{"compound": "orthorhombic tungsten diphosphide(010)", "system": "d_slab = 22.3 Å", "method": "BLYP", "surface formation energy [J m⁻²]": 0.96}
{"compound": "NbSiC2(10-10)", "space_group": "P63mc", "system": "d_slab = 5.5 Å", "method": "r2SCAN+rVV10", "remark": "doubtful: it includes the strain energy of another functional's geometry", "surface formation energy [J m⁻²]": 1.92}
{"compound": "Rb5H4Cl(001)", "space_group": "I4/mmm", "system": "d_slab = 6.2 Å", "method": "DFT-PBE", "surface formation energy [J m⁻²]": 0.10}
{"compound": "MoW2TaSi8", "space_group": "P2/m", "method": "DFT-r2SCAN", "unit cell dimension a [Å]": 4.557, "b [Å]": 4.559, "cell parameter along the c axis [Å]": 7.896}
{"compound": "As", "space_group": "Cmce", "system": "Zn substituting for As, 1 in 24", "method": "DFT-r2SCAN", "remark": "doubtful: it includes the strain energy of another functional's geometry", "ΔE_sub [eV]": 0.65}
{"compound": "ordered W0.5Mo0.5Si2(100)", "space_group": "C2/m", "system": "d_slab = 4.1 Å", "method": "DFT-PBEsol", "electron work function [eV]": 4.66}
{"compound": "Nb5Te4", "space_group": "I4/m", "system": "neutral H interstitial, niobium-rich, 27 atoms/cell", "method": "r2SCAN+rVV10", "remark": "doubtful: it includes the strain energy of another functional's geometry", "defect formation enthalpy ΔHf [eV]": 0.00}
{"compound": "NbP (niobium phosphide)", "space_group": "I41md", "system": "(110) surface plane, d_slab = 4.7 Å", "method": "DFT-PBE", "remark": "doubtful: it includes the strain energy of another functional's geometry", "surface formation energy [J m⁻²]": 1.96}
{"compound": "Ti3Ag2TeP6O24", "space_group": "R3", "method": "DFT-PBEsol", "unit cell dimension a [Å]": 8.611, "cell parameter along the c axis [Å]": 22.18}
{"compound": "InGa2N3", "space_group": "P3m1", "system": "neutral missing Ga atom (site 2 of 2), 24-atom supercell", "method": "DFT-PBEsol", "mean outward relaxation of the nearest neighbours around the defect [Å]": 0.239, "max. displacement of host atoms [Å]": 0.240}
{"compound": "Pt5Ni3GeSi7", "space_group": "Pm", "method": "DFT-PBE", "volume [Å³ per atom]": 14.4}
{"compound": "LaB6 (lanthanum hexaboride)", "space_group": "Pm-3m", "system": "(111) surface plane, d_slab = 4.8 Å", "method": "PET-OMat-S (machine-learned potential)", "surface formation energy [J m⁻²]": 1.60}
{"compound": "MoWSTe3", "space_group": "P3m1", "method": "r2SCAN+rVV10", "calculated widest DOS gap near the Fermi level EF [eV]": 0.249, "calculated highest occupied to lowest unoccupied eigenvalue gap [eV]": 0.249}
{"compound": "Mg2ZnPd", "space_group": "Fm-3m", "system": "(110) surface, 11.4 Å film", "method": "DFT-r2SCAN", "electron work function [eV]": 4.06}
{"compound": "Al2CoPtRu2", "space_group": "P4mm", "method": "DFT-PBE", "volume [Å³ per atom]": 13.5}
{"compound": "Sn3CuO4", "space_group": "I4mm", "system": "2D sheet, 2-layer stack", "method": "DFT (LDA)", "net magnetic moment μ [μB/atom]": 0.00}